1. the reaction HCOOH* → HCOO* + H* on Ru(10-15) precovered with 5.9 C2H5 per nm², 1.35 nm² cell: RPBE//rev-vdW-DF2 (remark: the layer rearranges into a lower form than its reference; the layer rearranges into a higher form than its reference, and a lower one may exist; the layer has a lower arrangement that the search missed; the search may have missed a lower arrangement of the layer) reverse reaction barrier with respect to separately adsorbed products 1.13 eV
2. bond-breaking step BH3* → BH2* + H* on oxygen-precovered molybdenum (110), 10.7 O nm⁻², 1.12 nm² cell: RPBE//rev-vdW-DF2 (remark: the layer rearranges into a higher form than its reference, and a lower one may exist; the layer rearranges into a lower form than its reference; the layer has a lower arrangement that the search missed) reverse reaction barrier with respect to separately adsorbed products 0.27 eV